Simulation summary

We ran optPBE-vdW on PdBaP(11-20) [P-6m2] (8.3 Å film) (remark: doubtful: it includes the strain energy of another functional's geometry) and found that its γ_surf is 0.9 J/m².
When InAgAu(110) [I4mm] (6.7 Å film) is calculated with OFR2 (remark: doubtful: it includes the strain energy of another functional's geometry), the γ_surf is 0.7 J/m².